Computed values

r2SCAN gives Ni2ZrSb [P63/mmc] a mean Bader charge on nickel atoms of -0.65 e, a mean Bader charge on zirconium atoms of 1.63 e and a mean Bader charge on antimony atoms of -0.33 e.
r2SCAN gives potassium indium oxide (K14In4O13) [#14] a mean Bader charge on potassium atoms of 0.81 e, a mean Bader charge on indium atoms of 1.69 e and a mean Bader charge on oxygen atoms of -1.39 e.
r2SCAN gives ScMgIn2 [Cmcm] a mean Bader charge on scandium atoms of 1.33 e, a mean Bader charge on magnesium atoms of 1.44 e and a mean Bader charge on indium atoms of -1.38 e.
r2SCAN gives strontium platinum silver arsenide (Sr2Pt3AgAs4) [#115] a mean Bader charge on strontium atoms of 1.45 e, a mean Bader charge on platinum atoms of -0.75 e, a mean Bader charge on silver atoms of 0.02 e and a mean Bader charge on arsenic atoms of -0.17 e.